| Compound | Space group | Case | Method | Remark | Result |
|---|---|---|---|---|---|
| CdHg3SSeTe2 | Cm, No. 8 | - | TPSS | doubtful: it includes the strain energy of another functional's geometry | energy of formation -0.20 eV per atom |
| MgAu2F8 | C2/m, No. 12 | under biaxial strain of -3% in the (001) plane | HSE06+D3(BJ) | - | calculated smallest direct gap 4.118 eV; energy relative to the unstrained cell 11.77 meV/atom; mean in-plane stress, positive in tension -4.845 GPa |
| LaPd3Au2 | P6/mmm, No. 191 | - | WC | - | density of states within about 0.2 eV of the Fermi level 0.397 states/eV per atom |
| KNaCdTe2 | I-4m2 | - | SCAN+rVV10 | - | volume 32.9 Å³ per atom |